Simulation summary

formula  symmetry  system  measured  functional  remark  result
NbPt3S6Se2  P2/m  at 4 GPa  -  PBE+D3(BJ)  doubtful  near-Fermi-level density of states (DOS, window half-width ≈ 0.4 eV) 0.370 states/eV per atom
Sn5Si7  Cm  -1% biaxial strain in the (001) plane  -  r2SCAN+SOC  -  near-Fermi-level density of states (DOS, window half-width ≈ 0.4 eV) 0.067 states/eV per atom
Cu3LiO8  Amm2  -  -  r²SCAN  -  near-Fermi-level density of states (DOS, window half-width ≈ 0.4 eV) 0.605 states/eV per atom
PtW2VS8  P3m1  at 1 GPa  -  PBE+D3(BJ)  -  near-Fermi-level density of states (DOS, window half-width ≈ 0.4 eV) 0.364 states/eV per atom; electron spin polarization in an energy window around EF -4.58 %; maximum spin magnetic moment on a single atom 0.189 μB
CrLaKO4  Cmmm  Amm2 order with 67% unlike pairs  -  GGA-PBEsol  -  near-Fermi-level density of states (DOS, window half-width ≈ 0.4 eV) 0.370 states/eV per atom; electron spin polarization in an energy window around EF 97.64 %; maximum spin magnetic moment on a single atom 2.210 μB
La4Ni3O8  I4/mmm  +1% biaxial strain in the (001) plane  -  revPBE  doubtful  near-Fermi-level density of states (DOS, window half-width ≈ 0.4 eV) 0.307 states/eV per atom
Al9NbTi2  C2/m  -  -  GGA-PBE  -  near-Fermi-level density of states (DOS, window half-width ≈ 0.4 eV) 0.364 states/eV per atom
Zn2CuO3  Cm  -  -  RPBE  doubtful  near-Fermi-level density of states (DOS, window half-width ≈ 0.4 eV) 0.537 states/eV per atom
VTi3O8  Cmmm  -1.2% biaxial strain in the (001) plane  -  TPSS  doubtful  near-Fermi-level density of states (DOS, window half-width ≈ 0.4 eV) 0.236 states/eV per atom; electron spin polarization in an energy window around EF 87.01 %
monoclinic triiron tetraselenide  C2/m  spins ferromagnetic  Fe3Se4 (monoclinic, pseudo NiAs type, C2/m): ordered moment 2.27 μB (powder, for Fe, 4.2 K, Fe(2) site, 4(i), neutron diffraction)  GGA-PBE  -  near-Fermi-level density of states (DOS, window half-width ≈ 0.4 eV) 0.881 states/eV per atom; electron spin polarization in an energy window around EF -36.88 %; maximum spin magnetic moment on a single atom 1.784 μB
ordered W0.75Mo0.25TiSi2  Pm  +0.8% biaxial strain in the (010) plane  -  rev-vdW-DF2  -  near-Fermi-level density of states (DOS, window half-width ≈ 0.4 eV) 0.652 states/eV per atom
ordered W0.25Mo0.75Se0.75Te1.25  Pm  -3% biaxial strain in the (001) plane  -  PBE+D3(BJ)  -  near-Fermi-level density of states (DOS, window half-width ≈ 0.4 eV) 0.329 states/eV per atom; total energy per atom referenced to zero strain 21.68 meV atom⁻¹; mean biaxial stress (tension positive) -5.275 GPa
RuCo3Si8  R-3m  at 8 GPa  -  revTPSS  -  near-Fermi-level density of states (DOS, window half-width ≈ 0.4 eV) 0.321 states/eV per atom
GaPt  P4/mmm  -  -  PW91  -  near-Fermi-level density of states (DOS, window half-width ≈ 0.4 eV) 0.336 states/eV per atom
PbSiGe2  P3m1  -0.8% biaxial strain in the (0001) plane  -  GGA-PBE  -  near-Fermi-level density of states (DOS, window half-width ≈ 0.4 eV) 0.190 states/eV per atom; total energy per atom referenced to zero strain 1.111 meV atom⁻¹; mean biaxial stress (tension positive) -0.776 GPa
Ta2Si2CGe3  Cmm2  at 8 GPa  -  GGA-PBE  -  near-Fermi-level density of states (DOS, window half-width ≈ 0.4 eV) 0.398 states/eV per atom
cubic perovskite barium ruthenate  Pm-3m  -  -  GGA-PBEsol  -  near-Fermi-level density of states (DOS, window half-width ≈ 0.4 eV) 0.645 states/eV per atom; electron spin polarization in an energy window around EF 0.45 %; maximum spin magnetic moment on a single atom 0.760 μB
ZrTi7N4  Cm  +1% biaxial strain in the (001) plane  -  PW91  -  near-Fermi-level density of states (DOS, window half-width ≈ 0.4 eV) 0.550 states/eV per atom; total energy per atom referenced to zero strain 2.547 meV atom⁻¹; mean biaxial stress (tension positive) 3.154 GPa
WNb2Ti3N6  Cmmm  -  -  GGA-PBEsol  -  near-Fermi-level density of states (DOS, window half-width ≈ 0.4 eV) 0.487 states/eV per atom
ordered SnS1.5Te0.5  P3m1  +1.2% biaxial strain in the (0001) plane  -  PBE+D3(BJ)  -  near-Fermi-level density of states (DOS, window half-width ≈ 0.4 eV) 0.254 states/eV per atom; total energy per atom referenced to zero strain 2.307 meV atom⁻¹; mean biaxial stress (tension positive) 1.339 GPa
ZnW6SiSe6  P-6  +2.25% uniaxial strain along [0001]  -  LAK  -  near-Fermi-level density of states (DOS, window half-width ≈ 0.4 eV) 0.280 states/eV per atom
Ti3Ni4  R-3  +1.12% shear strain between [11-20] and [1-100]  -  r²SCAN  -  near-Fermi-level density of states (DOS, window half-width ≈ 0.4 eV) 0.786 states/eV per atom; total energy per atom referenced to zero strain 0.215 meV atom⁻¹; shear stress σs 0.471 GPa
Ni3Pt5Ge2Si6  Pm  +2.4% uniaxial strain along [100]  -  GGA-PBEsol  -  near-Fermi-level density of states (DOS, window half-width ≈ 0.4 eV) 0.277 states/eV per atom
Ti3SiSe8  C2/m  -  -  GGA-PBEsol  -  near-Fermi-level density of states (DOS, window half-width ≈ 0.4 eV) 0.360 states/eV per atom